## Zr₈Sc₂O₁₉ (P4̄m2)
r2SCAN results
CBM effective mass: 1.10 mₑ

## Y2Mg3UN6 (C2/m)
r2SCAN results
CBM effective mass: 5.90 mₑ

## Pb₂Cs₂O₃ (I2₁3)
r2SCAN+rVV10 results
CBM effective mass: 0.67 mₑ

## MgCaSrSbAs (Cmc2₁)
r2SCAN+rVV10 results
CBM effective mass: 0.38 mₑ

## CuPbTl₂F₆ (P1̄)
r2SCAN results
CBM effective mass: 11.00 mₑ

## alpha-MnMoO4 (C2/m)
r2SCAN+U results
CBM effective mass: 5.00 mₑ

## MgCaAsI (R3̄m)
r2SCAN+rVV10 results
CBM effective mass: 0.46 mₑ

## ReTlF₆ (C2/m)
r2SCAN results
CBM effective mass: 25.00 mₑ

## Ag₂PdCl₄ (silver tetrachloropalladate) (Cmce)
r2SCAN results
CBM effective mass: 3.70 mₑ

## BaTeS2O8 (C2/m)
r2SCAN results
CBM effective mass: 1.60 mₑ

## AgLuSrS₃ (C2/m)
r2SCAN results
CBM effective mass: 0.44 mₑ

## In₂ZnSe₂S₂ (C2)
r2SCAN+rVV10 results
CBM effective mass: 0.19 mₑ